Computed values

crystal & case & theory & remark & quadrupole coupling C_Q of ¹⁷O [MHz] \\
\hline
amorphous InGaZnO4 (cooled at 270 K/ps) & O atom (bonded to 1 In and 2 Ga at 1.92 to 2.17 Å), defect-free, quenched sample 8 & LAK on r2SCAN geometries & such values missed their lab check; a learned potential made the glass & 2.77 \\